Computed values

With rev-vdW-DF2, we obtain for an ordered monolayer of the thiol C4H10S (R-SH → RS* + H*, R = butyl, H* on a surface anion) on bare tetragonal SrTiO3(001), TiO2-ended (3.3 molecules per nm², 1 per cell) a total number of gauche linkages in the tails of 0 per cell, a mean count of surface attachment bonds of 1 per molecule and a molecule–substrate bond length d(S–Ti) of 2.34 Å.
Calculations on an ordered monolayer of the phosphonic acid C12H27O3P (R-PO(OH)2 → RPO3H* + ½ H2, R = dodecyl) on bare Pd(111) (4.36 molecules per nm², 2 per cell) with rev-vdW-DF2 (remark: r2SCAN+rVV10's magnetism here may be an artefact; without spin, though the layer may be magnetic) yield a total number of gauche linkages in the tails of 0 per cell, a mean count of surface attachment bonds of 2 per molecule and a bond length ⟨r(O_mol–Pd_surf)⟩ of 2.16 Å.
Calculations on an ordered monolayer of the phosphonic acid C10H6F17O3P (R-PO(OH)2 → RPO3H* + H*, R = 1H,1H,2H,2H-perfluorodecyl, H* on a surface anion) on clean hexagonal La2O3(0001) (3.74 molecules per nm², 2 per cell) with rev-vdW-DF2 (remark: protons moved, so the layer isn't quite the equation's product; includes a rearrangement of the surface) yield a total number of gauche linkages in the tails of 0 per cell, a mean count of surface attachment bonds of 6 per molecule and a bond length ⟨r(O_mol–La_surf)⟩ of 2.63 Å.
With rev-vdW-DF2, we obtain for an ordered monolayer of the alcohol C10H5F17O (R-OH → RO* + H*, R = 1H,1H,2H,2H-perfluorodecyl, H* on a surface anion) on bare m-ZrO2(001) surface (2.48 molecules per nm², 2 per cell) a total number of gauche linkages in the tails of 0 per cell, a mean count of surface attachment bonds of 2 per molecule and a bond length ⟨r(O_mol–Zr_surf)⟩ of 2.19 Å.
Calculations on an ordered monolayer of the aminosilane C15H36N2Si (O-H* + R-SiMe2(NMe2) → O-SiMe2R* + HNMe2, R = 11-aminoundecyl) on α-quartz SiO2(0001) with 9.7 geminal silanols per nm² (1.95 molecules per nm², 2 per cell) with rev-vdW-DF2 yield a total number of gauche linkages in the tails of 0 per cell, a mean count of surface attachment bonds of 1 per molecule and a bond length ⟨r(Si_mol–O_surf)⟩ of 1.71 Å.
With rev-vdW-DF2, we obtain for an ordered monolayer of the amine C18H39N (R-NH2 → RNH2*, R = octadecyl) on bare (10-10)-oriented GaN surface (4.06 molecules per nm², 2 per cell) (remark: protons moved, so the layer isn't quite the equation's product) a total number of gauche linkages in the tails of 0 per cell, a mean count of surface attachment bonds of 1 per molecule and a bond length ⟨r(N_mol–Ga_surf)⟩ of 1.98 Å.
Calculations on an ordered monolayer of the alcohol C12H26O (R-OH → RO* + H*, R = dodecyl, H* on a surface anion) on bare wurtzite ZnO(10-10) (3.98 molecules per nm², 2 per cell) with rev-vdW-DF2 (remark: protons moved, so the layer isn't quite the equation's product) yield a total number of gauche linkages in the tails of 0 per cell, a mean count of surface attachment bonds of 1 per molecule and a bond length ⟨r(O_mol–Zn_surf)⟩ of 1.98 Å.